Computed values

cubic carbon (space group Fd-3m), (O_C + Al_C) complex, charge -2, spin 1/2, about C1 symmetry, nucleus: C with 3 C at 1.47 to 1.54 Å and 1 Al at 2.21 Å, 2.92 Å from the atom with the most spin by PBEsol on HSE06 geometries → A_iso(¹³C) 42.6 MHz, b(¹³C) (where A∥ = a + 2b) 8.26 MHz, atomic spin population (Voronoi partitioning) 0.072 electrons
4H-silicon carbide, (Ga_Si + C_Si) complex, 4H polytype, charge 0, spin 1/2, on the hexagonal site of Si and the quasi-cubic site of Si, about Cs symmetry, nucleus: C with 1 C at 1.68 Å and 3 Si at 1.93 Å, 2.59 Å from the atom with the most spin by PBEsol on HSE06 geometries → A_iso(¹³C) 15.9 MHz, b(¹³C) (where A∥ = a + 2b) 4.24 MHz, atomic spin population (Voronoi partitioning) 0.038 electrons